DFT results

Ir(111) on Sr-ended SrZrO3(010) (orthorhombic perovskite structure) | r²SCAN+rVV10 (remark: this method failed a lab check: a work of adhesion's change between two substrates) | work of separation 1.12 J/m² | work of adhesion (at most twice the metal's surface energy) 1.12 J/m² | contact angle 128 degrees
PbTi₃O₇(001) covered by SmSF(001) | r²SCAN+rVV10 | work of separation 0.86 J/m² | shortest distance across 2.21 Å | interface dipole 1.85 eV